LaMnNiGe2 (space group #119) / r2SCAN + SOC / orbital moments (spins along c, La) -0.003 μB / orbital moments (spins along c, Mn) 0.009 μB / orbital moments (spins along a, La) 0.002 μB / orbital moments (spins along a, Mn) 0.012 μB
NbPdAu (space group I4mm) / DFT (r2SCAN) / field gradient Vzz (Nb) -0.28 ×10²¹ V/m² / quadrupole coupling size (Nb) 2.18 MHz / highest NQR line (Nb) 0.363 MHz
CsK2HgF6 (space group #14) / DFT (r2SCAN) / field gradient Vzz (Hg) -18.6 ×10²¹ V/m² / field gradient's asymmetry (Hg) 0.26 / quadrupole coupling size (Hg) 174 MHz / highest NQR line (Hg) 88.1 MHz
Fe6Co (space group #166) / DFT (r2SCAN) / Young's modulus 175 GPa / universal anisotropy index 1.3
CaNbSi2O7 (space group C2) / DFT (r2SCAN) / rms displacement along one axis at 298 K (Ca) 0.095 Å / rms displacement along one axis at 298 K (Nb) 0.060 Å / rms displacement along one axis at 298 K (Si) 0.063 Å / rms displacement along one axis at 298 K (O) 0.086 Å
ZrAuInGa (space group Pmmm) / DFT (r2SCAN) / quadrupole coupling size (Au) 225 MHz / highest NQR line (Au) 112 MHz
Sc2IrSn (space group #123) / DFT (r2SCAN) / field gradient Vzz (Ir) 3.16 ×10²¹ V/m² / field gradient's asymmetry (Ir) 0.00
ordered Sr0.5Ca0.5F2 (space group #166), F(i), at the defect's most favorable μ limit / r2SCAN with HSE06 band edges / formation energy with Fermi level at valence band top (charge +1) 0.63 eV